Calculated properties

The ligand transfer O* + BBr3 → O-BBr2* + Br*, which hands Br to a top Si atom (originally bonded to 4 O) on a-SiO₂ with free OH at 1.4 per nm² (simulation cell with a 1.45 nm² cross-section parallel to the surface) was studied in ωB97M-V//r2SCAN+rVV10 with a CCSD(T) cluster correction (remark: not checked against measurements; one patch of a glass that a learned potential made; the site is in a strained three-membered ring; the surface is metastable, as it has a lower form), where its adsorption energy of the unreacted molecule (negative = exothermic) equals -0.56 eV and its E(product) − E(separated reactants) equals -1.93 eV.

The etch step (*Si)SiF3 + Cl(g) → *Si• + SiClF3(g) (Cl• breaking the last Si-Si back bond; once the site has reacted with 2 F2) on Si(110) with one F on each top Si atom (simulation cell with a 1.25 nm² cross-section parallel to the surface) was studied in HSE06-D3(BJ)//r2SCAN+rVV10 (remark: not checked against measurements; without the halogen atom's spin-orbit coupling), where its adsorption energy of the unreacted molecule (negative = exothermic) equals -0.11 eV, its overall reaction energy, separated reactants to separated products equals -3.39 eV and its energy change from the separated reactants to the products as adsorbed, desorption not included equals -3.68 eV.

The etch step (*Ge)(*GeH)2GeH + NH3(g) → (*GeH)2GeH(NH2) + *GeH (NH3 breaking the Ge-Ge back bond) on H-terminated Ge(110) (one H per surface Ge atom) (computational cell spanning 1.36 nm² in the surface plane) was studied in r2SCAN+rVV10 (remark: not checked against measurements), where its adsorption energy of the pre-reaction complex (negative if exothermic) equals -0.16 eV, its E(product) − E(separated reactants) equals 0.86 eV and its reaction energy at the most favourable site found (product relative to separated reactants) equals 0.79 eV.